Calculated properties

We ran DFT-PBEsol on SnW3O8 (Immm) (remark: doubtful: the cell and its end members may not have kept one structure) and found that its ΔH_mix relative to SnO2 (P42/mnm) and WO2 (P42/mnm) is 101.8 meV/atom.
We ran DFT (r2SCAN) on Sn3WO8 (Immm) (remark: doubtful: the cell and its end members may not have kept one structure) and found that its ΔH_mix relative to SnO2 (P42/mnm) and WO2 (P42/mnm) is 69.73 meV/atom.